Simulation summary

ZrCu2Zn (Fm-3m)
functional: r2SCAN+rVV10
E_form: -0.25 eV atom⁻¹

In₂Zn₃Se₆ (No. 146)
functional: HSE
computed direct gap Eg^dir: 1.89 eV

BaCoRuP2 (I-4m2)
functional: r2SCAN+rVV10
average volume per atom: 18.6 Å³ per atom

Y₃PS₃ (No. 214)
functional: r²SCAN
average volume per atom: 25.2 Å³ per atom

AlPt₃Mg₂ (No. 123)
functional: r²SCAN
lowest Drude plasma frequency in any crystal direction: 5.84 eV
free-carrier plasma frequency along the direction where it is highest: 6.22 eV
rms Fermi velocity: 8.76 10⁵ m/s
resistivity × mean free path (ρλ): 14.0 10⁻¹⁶ Ω m²
ρλ along the best axis: 13.7 10⁻¹⁶ Ω m²
product of bulk resistivity and mean free path along the least favourable axis: 14.6 10⁻¹⁶ Ω m²

CdCu₃SeI₃ (No. 164)
functional: r2SCAN+D4, averaged at 300 K
average effective mass of holes: 3.61 mₑ

AlCu₄₂Ni₈Pa₁₄ (No. 174)
functional: r2SCAN, from the Fermi surface
mean plasma frequency: 0.97 eV

Li₂Si₄O₉ (No. 3)
functional: r2SCAN+rVV10
ρ: 2.14 g/cm³
cohesive energy per atom: 6.10 eV atom⁻¹

NaBaPdH3 (P63/mmc)
functional: r²SCAN
maximum phonon frequency ω_max at the Gamma point (no NAC): 1564 1/cm
frequency of the most intense IR-active mode: 278 1/cm
fraction of the total IR intensity in the strongest line: 42 %
maximum IR mode intensity: 1665 km/mol per formula unit
volume-normalized sum of all IR mode intensities: 41.12 km/mol per Å³

Be3B2N (P-6m2)
functional: a learned potential, quasi-harmonic to first order, on a structure that the potential relaxed and DFT didn't
direction-averaged linear CTE at room temperature (MLIP): 6.2 ppm/°C
linear thermal expansivity α averaged over 300–1000 K with a machine-learned force field: 9.5 ppm/°C
Grüneisen γ (300 K, ML potential): 1.12
MLIP-predicted isochoric thermal pressure coefficient at room temperature: 3.56 MPa/K
MLIP-predicted coefficient of thermal expansion αa at room temperature: 6.2 ppm/°C
αb (300 K, MLIP): 6.2 ppm/°C

SiHCl (No. 62)
functional: r2SCAN+rVV10
ρ: 1.66 g/cm³
cohesive energy per atom: 3.37 eV atom⁻¹

N₂H₈PdCl₆ (No. 225)
functional: HSE06+D3
computed direct gap Eg^dir: 2.27 eV
ρ: 2.58 g/cm³
energy relative to the most stable decomposition products: 6 meV per atom
experimental value: density 2.418 g/cm³ (298 K)

half-Heusler BiCoHf
functional: HSE
computed direct gap Eg^dir: 2.02 eV

SrBPO₅ (No. 152)
functional: r2SCAN+rVV10
magnetic moment: 0.00 μB/atom

ZnCd₃Ge₄O₁₂ (No. 148)
functional: DD-r2SCANH with spin-orbit coupling
computed band gap: 4.62 eV

NbON (No. 59)
functional: r2SCAN+D4
remark: or more
electron effective mass in the heaviest direction: 50 mₑ
highest hole effective mass in any crystal direction: 50 mₑ